| formula | system | functional | remark | result |
|---|---|---|---|---|
| step in which adsorbed MoO2(CH3)I and adsorbed H react to give adsorbed MoO2I and adsorbed CH4 on Mo(110) | - | RPBE//rev-vdW-DF2 | the saddle is only one stage's, and another may be higher; DFT didn't follow the whole path | activation barrier from reactants adsorbed at infinite separation 0.48 eV |
| amorphous InGaZnO4 (cooled at 270 K/ps) | In atom (neighbours O at 2.13, 2.18, 2.19, 2.21 and 2.22 Å; nearest metal Zn at 3.12 Å; 2.1 Å from the defect) at an O vacancy (charge +1; the missing O was bonded to 1 In, 1 Ga and 2 Zn; nearest metals Ga at 1.8 Å, In at 2.1 Å, Zn at 2.3 Å, Zn at 2.5 Å and In at 3.6 Å) | r2SCAN meta-GGA | not checked against measurements; a learned potential made the glass; this method's Ga and In couplings were 30 to 70% too small in two measured radicals; the isotropic part lacks core polarization; this form is never the stable one in HSE06 | a_iso(¹¹⁵In) 685 MHz; smallest-magnitude principal value of the ¹¹⁵In hyperfine tensor 650 MHz; intermediate-magnitude principal value of the ¹¹⁵In hyperfine tensor 652 MHz; largest-magnitude principal value of the ¹¹⁵In hyperfine tensor 752 MHz |
| amorphous mixed oxide of indium, gallium and zinc in the atomic proportions 1:2:1 | Ga atom (neighbours O at 1.80, 1.85 and 1.86 Å; nearest metal Zn at 2.81 Å; 1.59 Å from the defect) with the most spin in its sphere at an O vacancy holding one H (charge 0; as H on metal; the missing O was bonded to 2 Ga and 1 Zn; nearest metals Ga at 1.6 Å, Zn at 2.1 Å, Ga at 2.3 Å, Ga at 3.1 Å and Zn at 3.1 Å) | HSE06 on r²SCAN geometries | not checked against measurements; a learned potential made the glass; this method's Ga and In couplings were 30 to 70% too small in two measured radicals; the isotropic part lacks core polarization; this form is never the stable one in HSE06 | isotropic average Tr(A)/3 of the ⁶⁹Ga hyperfine tensor 1492 MHz; smallest-magnitude principal value of the ⁶⁹Ga hyperfine tensor 1415 MHz; ⁶⁹Ga HFC tensor principal value of intermediate magnitude 1419 MHz; principal value of A(⁶⁹Ga) with the largest magnitude 1640 MHz |
| Si(100)-(2×1), with one Cl on each dimer atom | reaction Cl* + AsH3 → AsH2* + HCl, 1.18 nm² cell, gas at 10 Pa | transition-state theory on rev-vdW-DF2//r²SCAN+rVV10 | this method missed its lab check on sticking probabilities | log₁₀ of the net reaction rate per surface site (s⁻¹) at 150 °C, side reactions ignored -11.0; log₁₀ of the net reaction rate per surface site (s⁻¹) at 250 °C, side reactions ignored -8.7; log₁₀ of the net reaction rate per surface site (s⁻¹) at 350 °C, side reactions ignored -7.1; log₁₀ of the net reaction rate per surface site (s⁻¹) at 450 °C, side reactions ignored -5.9 |
| gaseous AlMe2 | name: dimethylaluminium | ωB97M-V//ωB97X-D3(BJ) | - | r_rms of the orbital vacated on vertical ionisation 1.9 Å |
| single Co adatom on Cu(100) with 0.25 ML Si substituted into the top layer | - | RPBE | not checked against measurements; the adatom is metastable, as it's lower once it enters or rearranges the surface; the added element's arrangement is assumed | activation energy for adatom hopping along the easiest direction 1.078 eV; adatom–surface atom exchange barrier, Eex 0.045 eV |
| TiN(100) (clean surface) | reaction Ru(dmbd)(CO)3 → Ru(CO)3* + dmbd* (Ru(dmbd)(CO)3 = tricarbonyl(2,3-dimethylbutadiene)ruthenium) at a full inhibitor layer of butanethiol (bound by BuSH → C4H9S* + ½ H2; 5.6 per nm²), less one molecule per cell,, 1.78 nm² supercell | optB88-vdW//r²SCAN+rVV10 | not checked against measurements; from a constrained structure, not a true saddle; its electronic state is in doubt; the inhibitors move aside, over an unknown barrier; the reference layer relaxed to a lower form | reaction barrier from the adsorbed state 4.88 eV |
| gas-phase dissociation GaMe3(NMe3) → GaMe3 + NMe3 | - | ωB97M-V//ωB97X-D3(BJ) | not checked against measurements | energy required to break the bond at T = 0 K 0.88 eV |
| gaseous SF | - | PBE0-D3(BJ) | - | interatomic distance between the central sulfur atom and the fluorine atom of the ligand 1.596 Å; IAO partial charge of the central S atom 0.40 e; net Bader charge on the S center 0.64 e |
| conversion of H2O2 and SnH3(SiH3) to H2O and SnH3(OSiH3) in an aqueous medium | non-ionized species at 1 mol·L⁻¹ in pure water, solvent not modeled explicitly | DLPNO-CCSD(T)/CBS//B3LYP-D4 plus ωB97M-V/SMD solvation | checked against only a few measurements | reaction Gibbs energy ΔrG at 25 °C -433.1 kJ/mol |
| t-phase ZrO2 (space group P42/nmc) with 6.25 cation% Ge | polar-phase (001) in-plane lattice, ε∥ = -1%, this phase in its lowest-energy epitaxial orientation, single quasirandom Zr30Ge2O64 supercell | r²SCAN+rVV10 | not checked against measurements | min(apc, bpc, cpc) 4.992 Å; intermediate pseudocubic lattice constant 5.092 Å; largest of the three pseudocubic cell lengths 5.243 Å |
| amorphous ternary oxide containing gallium and zinc in a mole ratio of 1 to 2 | Ga atom (neighbours O at 1.81, 1.83, 1.86 and 1.87 Å; nearest metal Zn at 2.82 Å; 4.49 Å from the defect) at an O vacancy (charge +1; the missing O was bonded to 4 Zn; nearest metals Zn at 1.8 Å, Zn at 2.2 Å, Zn at 2.2 Å, Zn at 2.5 Å and Zn at 3.3 Å) | r2SCAN meta-GGA | a learned potential made the glass; it may ionize in a larger cell; this form is never the stable one in HSE06 | s-channel spin population in the atom's projector augmented-wave sphere 0.005 electrons; spin-up minus spin-down p occupancy of the atom's PAW sphere 0.003 electrons; d component of the site-projected spin magnetisation (PAW sphere) 0.000 electrons |
| reaction Ir(MeCp)(cod)* + H* → Ir(cod)* + MeCpH* on Ir(111) | MeCpH: 1-methylcyclopentadiene, cod: 1,5-cyclooctadiene | RPBE//rev-vdW-DF2 | this method puts whole depositions too far uphill | energy of reaction with all species adsorbed separately -1.72 eV |
| gas-phase ion-pair formation e⁻ + TiMeCl → TiMe⁺ + Cl⁻ + e⁻ | - | B2GP-PLYP-D3(BJ)//ωB97X-D3(BJ) | not checked against measurements | thermochemical threshold Eth(0 K) 7.79 eV |
| free pair of neutral calcium and yttrium atoms | spin treatment: unrestricted, state: lowest found | scalar-relativistic r²SCAN | spin-contaminated, so the true ground state's may differ | difference between the numbers of majority- and minority-spin electrons at 2.6 Å 1; difference between the numbers of majority- and minority-spin electrons at 2.8 Å 1 |
| amorphous HfO2 surface bearing 6.7 OH groups per nm² | reaction O-H* + Hf(OtBu)4 → O-Hf(OtBu)3* + tBuOH (Hf(OtBu)4 = tetrakis(tert-butoxo)hafnium) at a full inhibitor layer of acetylacetone (enol) (bound by Hacac + OH* → C5H7O2* + H2O; 3.3 per nm²), less one molecule per cell,, 1.19 nm² supercell | optB88-vdW//r²SCAN+rVV10 | not checked against measurements; a surface atom is drawn up, over an unknown barrier; an unconfirmed saddle; crowded by its periodic images; one patch of a glass that a learned potential made | reaction barrier from the adsorbed state 1.86 eV |
| cubic scandium(III) oxide | migration of the fluorine interstitial, path: the lowest for long-range travel, charge -1 | r2SCAN meta-GGA | not checked against measurements | minimum eigenvalue of ΔPij = Pij(saddle) − ⟨Pij(ground state)⟩, averaged over orientations, P being the elastic dipole tensor (positive for expansion) -1.4 eV; middle principal value of the elastic dipole difference between the transition state and the orientational average of the ground state, positive for expansion -0.5 eV; ΔP_max, largest principal elastic dipole of the transition state after subtracting the orientation-averaged ground-state dipole (positive for dilatation of the crystal) 6.1 eV |
| reaction chain-C6* → CCCCC* + C* on Si-terminated C54-TiSi2(111) | chain-C6: a chain of bare carbon atoms | RPBE//rev-vdW-DF2 | not checked against measurements; the surface itself rearranges | energy of reaction with all species adsorbed separately -0.26 eV |
| amorphous mixed oxide of indium, gallium and zinc in the atomic proportions 3:1:2 | In atom (bonded to 6 O; 2.84 Å from the defect) at interstitial H (charge +1; as a hydroxyl; nearest metals Ga at 2.7 Å, In at 2.8 Å, In at 2.8 Å, In at 2.8 Å and Zn at 2.9 Å) | r2SCAN meta-GGA | such values missed their lab check, which had only other elements; a learned potential made the glass; includes a lasting rearrangement of the glass | C_Q (e²qQ/h) of ¹¹⁵In 163 MHz; η (EFG) 0.86 |
| polar o-ZrO2 co-doped with cation-site La (3.12%) and anion-site F (1.56%) | unstressed, one Zr31LaO63F SQS, +P to −P along the lowest unconstrained path located, 32 f.u. switched | HSE06 on r²SCAN+rVV10 geometries | - | calculated E_gap (at the transition state) 5.79 eV |
| the reaction AlH(CH3)2F* → Al(CH3)2F* + H* on Al-terminated RuAl(100) | - | rev-vdW-DF2 | this method missed its lab check; only an estimate, as no saddle converged | ETS − EIS, with the adsorbed reactant as initial state 0.72 eV |
| MgO (magnesia) | carbon replacing oxygen, charge 0, spin 1, about D3d symmetry, nucleus: Mg with 5 O at 2.04 to 2.14 Å and 1 C at 2.18 Å, 2.18 Å from the atom with the most spin, mean of 6 alike | DD-PBE0 on HSE06 geometries | the isotropic part lacks core polarization | A_iso(²⁵Mg) -4.20 MHz; anisotropic ²⁵Mg hyperfine coupling constant b (A∥ = a + 2b) -1.02 MHz |
| amorphous ternary oxide containing indium and zinc in a mole ratio of 1 to 2 | O atom (neighbours Zn at 1.96 Å (which has 4 O), Zn at 2.01 Å (4 O), In at 2.09 Å (4 O), In at 2.35 Å (5 O); 2.66 Å from the defect) at an O vacancy (charge +1; the missing O was bonded to 2 In and 2 Zn; nearest metals In at 2.0 Å, Zn at 2.1 Å, In at 2.2 Å, Zn at 2.9 Å and Zn at 3.5 Å) | HSE06 on r²SCAN geometries | a learned potential made the glass; it may ionize in a larger cell; this form is never the stable one in HSE06 | s-channel spin population in the atom's projector augmented-wave sphere 0.006 electrons; spin-up minus spin-down p occupancy of the atom's PAW sphere 0.036 electrons |
| 2L H-MoTe2 (parallel, AbA BcB) | in-plane lattice strained +1% along both axes, site letters run upward, cations lowercase and anions uppercase | r²SCAN+rVV10 | not checked against measurements | transferred electron density Δn (bottom layer → top layer) 1.75 ×10¹² cm⁻² |